PBEsol ΔSCF on r2SCAN+rVV10 geometries run on amorphous Al2O3 surface with OH at an areal density of 7.2 nm⁻², surface Al atom (bonded to 5 O, and to O of the adsorbate; 2.0 Å below the adsorbate-free surface's top heavy atom) beside intact adsorbed butanal, adsorbate coverage of 0.90 per nm² (remark: one small patch, and a learned potential made the glass; the surface is metastable, as it has a lower form) finished: core-level Al 2p3/2 binding-energy shift (relative to the substrate's own line) = 0.60 eV